{"compound": "gas-phase reaction MoO2Br2 + SiH(OSiH3)3 → MoH(O)(OSi(OSiH3)3)Br2", "system": "second reactant: a molecular model of a hydride; surface modeled: silica", "method": "transition-state theory with Eckart tunneling on ωB97M-V//ωB97X-D3(BJ)", "remark": "not checked against measurements", "log10 k at 100 °C (high-pressure limit, k in cm³ molecule⁻¹ s⁻¹)": -26.2, "log10 k at 200 °C (high-pressure limit, k in cm³ molecule⁻¹ s⁻¹)": -24.1, "log10 k at 300 °C (high-pressure limit, k in cm³ molecule⁻¹ s⁻¹)": -22.8, "log10 k at 400 °C (high-pressure limit, k in cm³ molecule⁻¹ s⁻¹)": -21.8}
{"compound": "indium gallium oxide (amorphous, 3 In per 1 Ga)", "system": "O atom (bonded to 2 In and 1 Ga; 3.81 Å from the defect) at an O vacancy (charge +2; the missing O was bonded to 2 In and 2 Ga; nearest metals In at 2.2 Å, Ga at 2.4 Å, In at 2.5 Å, Ga at 2.6 Å and Ga at 3.4 Å)", "method": "r2SCAN meta-GGA", "remark": "such values missed their lab check; a learned potential made the glass; includes a lasting rearrangement of the glass", "C_Q(¹⁷O) [MHz]": 4.48, "electric-field-gradient (EFG) asymmetry η": 0.08}
{"compound": "amorphous HfO2 with 6.7 OH per nm²", "system": "O atom (in C5HF6O2; bonded to C; accepting an H bond from O) of reacted hexafluoroacetylacetone (enol) (split into C5HF6O2 (on Hf) and H (on O)), coverage 0.84 per nm²", "method": "r2SCAN on r2SCAN+rVV10 geometries", "remark": "one small patch, and a learned potential made the glass; other products may be lower", "net Bader charge of the oxygen atom in the ground state [e]": -1.19, "Q_Bader of O (final state, incl. core-hole charge) [e]": -0.72, "Bader electrons gained by the adsorbate upon core-hole creation (overestimates the charge transfer)": 0.15}
{"compound": "hydroxylated (0001) surface of α-Al2O3 with a bridging OH density of 15.3 nm⁻²", "system": "reaction O-H* + CoCp2 → O-Co(C5H5)* + CpH (first ligand exchange), 1.37 nm² surface cell", "method": "rev-vdW-DF2//r2SCAN+rVV10", "remark": "r2SCAN+rVV10 missed its lab check on barriers; a higher saddle may lie on the way; a lower path may exist; a spin crossing wasn't calculated; includes a rearrangement after desorption; its electronic state is in doubt; the path was followed in a higher electronic state", "Ea,overall incl. desorption (largest energy increase from any state to a later one) [eV]": 2.67}
{"compound": "amorphous InGaZnO4", "system": "O atom (bonded to 1 In, 1 Ga and 2 Zn; 3.16 Å from the defect) at an O vacancy holding one H (charge -1; as H on metal; the missing O was bonded to 1 Ga and 2 Zn; nearest metals Ga at 1.8 Å, Zn at 2.1 Å, In at 2.5 Å, Zn at 3.0 Å and Zn at 3.4 Å)", "method": "r2SCAN meta-GGA", "remark": "not checked against measurements; a learned potential made the glass; metals trap two of the electrons, and in HSE06 such forms are almost never as stable as charge +1; includes a lasting rearrangement of the glass; without the cell's charged background, about 0.2 eV higher per unit of positive charge; with the core hole its sign may differ", "initial-state O 1s binding energy relative to the average for oxygen in the defect-free film [eV]": 0.68, "initial-state contribution to the O 1s binding energy shift, referenced to the same atom with no defect present [eV]": 0.49}
{"compound": "gaseous FeOCl2⁻", "system": "sextet, anion of: dichlorooxoiron", "method": "ωB97X-D3(BJ)", "harm. freq. (mode 1/6, ascending) [1/cm]": 104, "harm. freq. (mode 2/6, ascending) [1/cm]": 138, "harm. freq. (mode 3/6, ascending) [1/cm]": 159, "harm. freq. (mode 4/6, ascending) [1/cm]": 317, "harm. freq. (mode 5/6, ascending) [1/cm]": 350, "harm. freq. (mode 6/6, ascending) [1/cm]": 867}
{"compound": "gas-phase dissociative electron attachment e⁻ + WCp(NO) → W(NO) + Cp⁻", "method": "PBE0-D3(BJ)//ωB97X-D3(BJ)", "remark": "not checked against measurements; a ground state's spin is unsure", "thermochemical onset at 0 K [eV]": 2.44}
{"compound": "adlayer of C2H5 on the Al termination of Al3Ta(110)", "system": "surface cell area 1.4 nm²", "method": "optB88-vdW//rev-vdW-DF2", "remark": "not checked against measurements; may be far too high, as forms that rebuild the surface were set aside", "average formation energy per adsorbed species at 8.6 per square nanometre, relative to CH4 and H2 in the gas phase [eV]": 1.61}